DFT results

Compound & Space group & System & Functional & Remark & Result \\
\hline
diamond cubic elemental silicon & - & interstitial Zr atom, charge +1, spin 3/2, about Td symmetry, nucleus: Zr with 10 Si at 2.52 to 2.81 Å, part of the defect and with the most spin & DD-PBE0 on HSE06 geometries & - & Voronoi spin population of the atom 0.786 electrons \\
Si2N2O & Cmc21 & N on O's site, charge 0, spin 1/2, about Cs symmetry, nucleus: Si with 1 O at 1.62 Å and 3 N at 1.72 Å, 4.17 Å from the atom with the most spin, mean of 2 alike & r²SCAN on HSE06 geometries & - & Voronoi spin population of the atom 0.003 electrons \\
4H-carborundum & #186 & Si-site Ti next to a C vacancy, 4H polytype, charge +1, spin 1/2, on the hexagonal site of C and the quasi-cubic site of Si, about Cs symmetry, nucleus: C with 4 Si at 1.86 to 1.89 Å, 3.64 Å from the atom with the most spin, mean of 2 alike & r²SCAN on HSE06 geometries & - & Voronoi spin population of the atom 0.027 electrons \\
quartz (silicon dioxide) & #154 & Si-site As next to Si-site B, charge -1, spin 1/2, about C1 symmetry, nucleus: Si with 4 O at 1.60 to 1.63 Å, 3.19 Å from the atom with the most spin & hybrid DFT (HSE06) & this charge is never the stable one & Voronoi spin population of the atom 0.007 electrons; s-orbital spin population in the atom's PAW sphere 0.001 electrons; p contribution to the site's PAW-sphere spin magnetisation 0.003 electrons; d contribution to the site's PAW-sphere spin magnetisation 0.004 electrons \\
β-Si3N4 & P63/m & B on Si's site next to C on N's site, charge +1, spin 1/2, on the N site with 3 Si at a mean 1.73 Å, about C1 symmetry, nucleus: Si with 3 N at 1.71 to 1.73 Å and 1 C at 1.88 Å, 1.88 Å from the atom with the most spin & PBEsol on HSE06 geometries & - & Voronoi spin population of the atom 0.007 electrons \\
monoclinic HfO2 & P21/c & Al on Hf's site next to interstitial H, charge +1, spin 1/2, about C1 symmetry, nucleus: Hf with 7 O at 2.03 to 2.20 Å, 2.2 Å from the atom with the most spin & PBEsol on HSE06 geometries & a lower, rearranged state exists & Voronoi spin population of the atom -0.008 electrons \\